Calculated properties

- rhombohedral LaFClI (space group R3m), (0001) in-plane biaxial strain of +1.5%: rVV10 E_strain 4.526 meV atom⁻¹, average in-plane normal stress (+ tensile, − compressive) 1.702 GPa
- CuInTe2 (space group I-42d), +1.8% shear strain between [110] and [001]: CHGNet 0.3.0 (machine-learned potential) E_strain 0.086 meV atom⁻¹, stress in shear 0.049 GPa
- B-tantalum pentoxide, (001) in-plane biaxial strain of -1.5%, no out-of-plane cell relaxation: PET-OMAD-S (machine-learned potential) E_strain 5.540 meV atom⁻¹, average in-plane normal stress (+ tensile, − compressive) -5.119 GPa
- monoclinic VCa5O6 (space group C2/m), [010] axis strained uniaxially by +1%: MACE-MPA-0 (machine-learned potential) (remark: not the ground state) E_strain 0.752 meV atom⁻¹, longitudinal stress in uniaxial tension (+) or compression (−) 1.784 GPa
- orthorhombic hafnium oxide (HfO2) (space group Pca2_1), -4.5% [001] uniaxial strain, lateral dimensions fixed: vdW-DF3-opt2 E_strain 26.92 meV atom⁻¹, longitudinal stress in uniaxial tension (+) or compression (−) -16.00 GPa
- tetragonal silicon disulfide, [001] axis strained uniaxially by -4.5%: PBEsol E_strain 2.915 meV atom⁻¹, longitudinal stress in uniaxial tension (+) or compression (−) -0.949 GPa
- rhombohedral strontium hafnate (SrHfO3) (space group R-3), (0001) in-plane biaxial strain of +2%, no out-of-plane cell relaxation: r2SCAN E_strain 13.13 meV atom⁻¹, average in-plane normal stress (+ tensile, − compressive) 6.823 GPa
- orthorhombic AuCs2Cl (space group Cmcm), (001) in-plane biaxial strain of +1.2%: PET-OMat-S+D3(BJ) (machine-learned potential) E_strain 0.784 meV atom⁻¹, average in-plane normal stress (+ tensile, − compressive) 0.251 GPa
- orthorhombic SrO3 (space group Aea2), shear strain of +1.5% between the [100] and [010] directions: PBEsol E_strain 0.313 meV atom⁻¹, stress in shear 0.476 GPa
- indium antimonide (InSb), (111) in-plane biaxial strain of +4.5%, no out-of-plane cell relaxation: vdW-DF3-opt1 E_strain 37.66 meV atom⁻¹, average in-plane normal stress (+ tensile, − compressive) 3.597 GPa
- hexagonal HfK2H6 (space group P-62m), (0001) in-plane biaxial strain of +1.5%, no out-of-plane cell relaxation: r2SCAN E_strain 1.638 meV atom⁻¹, average in-plane normal stress (+ tensile, − compressive) 1.351 GPa
- trigonal SnTlScBr6 (space group P312), [1-100] axis strained uniaxially by -0.75%: PBEsol E_strain 0.065 meV atom⁻¹, longitudinal stress in uniaxial tension (+) or compression (−) -0.080 GPa
- CdCN2 (space group R-3m), -1.5% uniaxial strain along [11-20]: r2SCAN E_strain 0.792 meV atom⁻¹, longitudinal stress in uniaxial tension (+) or compression (−) -1.286 GPa
- ZrSiC2 (space group P63mc), -0.75% biaxial strain in the (0001) plane: PET-OMat-S (machine-learned potential) E_strain 1.411 meV atom⁻¹, average in-plane normal stress (+ tensile, − compressive) -2.218 GPa
- Al2AsSb (space group P3m1), -3.6% biaxial strain in the (10-10) plane: PBEsol E_strain 26.87 meV atom⁻¹, average in-plane normal stress (+ tensile, − compressive) -4.606 GPa
- tetragonal AgLaOSe (space group P4/nmm), [001] axis strained uniaxially by +1%: MACE-MPA-0 (machine-learned potential) E_strain 0.354 meV atom⁻¹, longitudinal stress in uniaxial tension (+) or compression (−) 0.570 GPa
- tetragonal Ba4Ge3O10 (space group I4/mmm), [110] axis strained uniaxially by -1.5%: rigid-ion Morse (force field) E_strain 2.114 meV atom⁻¹, longitudinal stress in uniaxial tension (+) or compression (−) -3.525 GPa
- tetragonal ordered MgS0.5Se0.5 (space group P-4m2), +2.4% [001] uniaxial strain, lateral dimensions fixed: PET-MAD-S 1.6 (machine-learned potential) E_strain 2.909 meV atom⁻¹, longitudinal stress in uniaxial tension (+) or compression (−) 1.569 GPa
- orthorhombic PtIrPr (space group Imma), [100] axis strained uniaxially by -3%: MACE-MPA-0 (machine-learned potential) E_strain 7.737 meV atom⁻¹, longitudinal stress in uniaxial tension (+) or compression (−) -4.373 GPa
- rhombohedral Ag6SrF8 (space group R-3), [1-100] axis strained uniaxially by +3%: PET-MAD-S 1.6 (machine-learned potential) E_strain 0.262 meV atom⁻¹, longitudinal stress in uniaxial tension (+) or compression (−) 0.146 GPa
- MgTl2SiSe4 (space group I-42m), +1% biaxial strain in the (001) plane: LDA E_strain 0.952 meV atom⁻¹, average in-plane normal stress (+ tensile, − compressive) 0.632 GPa
- rock-salt GaN (space group Fm-3m), +2% uniaxial strain along [001], other dimensions held: GFN1-xTB (tight binding) E_strain 2.824 meV atom⁻¹, longitudinal stress in uniaxial tension (+) or compression (−) 3.884 GPa
- monoclinic Sn2Be2PAs3 (space group C2), (001) in-plane biaxial strain of +3%, no out-of-plane cell relaxation: r2SCAN E_strain 19.59 meV atom⁻¹, average in-plane normal stress (+ tensile, − compressive) 4.532 GPa
- wurtzite zinc selenide, (10-10) in-plane biaxial strain of -1.5%: PBEsol+D3(BJ) E_strain 3.641 meV atom⁻¹, average in-plane normal stress (+ tensile, − compressive) -1.812 GPa
- tetragonal AlGa2N3 (space group I-4m2), [110] axis strained uniaxially by -1.6%: PET-OMAD-S (machine-learned potential) E_strain 1.424 meV atom⁻¹, longitudinal stress in uniaxial tension (+) or compression (−) -2.562 GPa
- AuGaTe2 (space group I-42d), +3.6% uniaxial strain along [110], other dimensions held: r2SCAN E_strain 10.38 meV atom⁻¹, longitudinal stress in uniaxial tension (+) or compression (−) 2.949 GPa
- GdPd2In (space group Fm-3m), -1% biaxial strain in the (001) plane: PET-OMat-S (machine-learned potential) E_strain 0.925 meV atom⁻¹, average in-plane normal stress (+ tensile, − compressive) -0.741 GPa
- C15b Laves phase SnCu4Mg, (001) in-plane biaxial strain of +2%, no out-of-plane cell relaxation: PET-OMAD-S (machine-learned potential) E_strain 7.746 meV atom⁻¹, average in-plane normal stress (+ tensile, − compressive) 4.164 GPa
- silver (Ag), [111] axis strained uniaxially by +1.6%: CHGNet 0.3.0 (machine-learned potential) E_strain 0.947 meV atom⁻¹, longitudinal stress in uniaxial tension (+) or compression (−) 1.036 GPa
- trigonal AlIn2N3 (space group P3m1), (0001) in-plane biaxial strain of -2%: PBEsol E_strain 10.91 meV atom⁻¹, average in-plane normal stress (+ tensile, − compressive) -6.422 GPa
- hexagonal zinc telluride (space group P6_3mc), [11-20] axis strained uniaxially by +1.5%: LDA E_strain 1.267 meV atom⁻¹, longitudinal stress in uniaxial tension (+) or compression (−) 1.049 GPa
- orthorhombic ordered Zn0.5Cd0.5At2 (space group P222_1), shear strain of +5.4% between the [010] and [001] directions: PET-MAD-S 1.6 (machine-learned potential) (remark: doubtful: it relaxed to a cell whose proportions differ from the given one's by over 8%) E_strain 2.615 meV atom⁻¹, stress in shear 0.390 GPa